Calculated properties

Compound	Case	Theory	Remark	Result
dangling bond on a Ga atom back-bonded to two As and one O, near the interface between Al2O3 and In0.5Ga0.5As(001) terminated by cations	0.5 Å into the In0.5Ga0.5As from interface 1, the upper cation-terminated (001) face of In0.5Ga0.5As against Al2O3, total charge 0, reaction: among the atoms of Ga• + NH3, a step that breaks N-H and forms Ga-H and Al-O	HISS	one path at one site in one model; an end point may not be fully relaxed; not checked against measurements	relative energy of the initial state (zero: separated neutral dangling bond and NH3 gas molecule) -0.32 eV
Si dangling bond backed by two Si and one Ge near the SiO2/Si0.5Ge0.5(001) interface, with the Si0.5Ge0.5 strained to Si	0.8 Å into the Si0.5Ge0.5 from interface 2, total charge 0, reaction: Si• + NH3 → Si-NH2 + H	LC-ωPBE	one path at one site in one model; the bonds that change differ from those named; the released atom ends up bonded, not free; not checked against measurements	relative energy of the initial state (zero: separated neutral dangling bond and NH3 gas molecule) 0.14 eV; apparent activation energy relative to the separated neutral dangling bond and gas-phase NH3 1.72 eV; formation energy of the final state from the neutral dangling bond and gas-phase NH3 0.60 eV